Calculated properties

formula  space group  system  functional  result  expt.
AlB2-type ZrB2  -  -  r2SCAN+D3(BJ)-ATM  c-axis resistivity–mean free path product 24.09 10⁻¹⁶ Ω m²  -
MgSc3O  Pm-3m  +1.5% shear strain between [110] and [001]  optB88-vdW  electronic density of states near the Fermi level (within about 0.2 eV) 0.552 states/eV per atom; energy difference ΔE with respect to the unstrained lattice 0.910 meV/atom; shear component of the stress tensor 1.053 GPa  -
Mn3Ir  Pm-3m, #221  -  GAM  mean atomic volume 16.0 A^3/atom  -
CdI2-type GeI2  P-3m1  +1.5% biaxial strain in the (0001) plane  r2SCAN+rVV10  frequency of the lowest Γ-point optical mode (negative values denote imaginary frequencies) 49.49 cm⁻¹  -
LiHfIrSn  F-43m, #216  -  HSE06  computed direct band gap 2.919 eV  -
Re4CoNiSn6  Immm, #71  -  r2SCAN  ΔEf 0.25 eV atom⁻¹  -
AlB2-type TaB2  -  [11-20] axis strained uniaxially by -1%  r2SCAN  a 3.082 angstrom; c-axis length 3.324 angstrom; ρ_calc 12.37 g/cm3; mean nearest-neighbour distance 1.989 angstrom; minimum first-shell coordination distance d_min of B 1.769 angstrom; distance from boron to the furthest atom in its first coordination sphere 1.785 angstrom  unstrained TaB2 (AlB2 type, P6/mmm): a = 3.088 Å (X-ray diffraction), density 12.6 g/cm³ (X-ray)
In6BAs7  R3m, #160  -  PET-MAD-S 1.6 (machine-learned potential)  ΔEf -0.18 eV atom⁻¹  -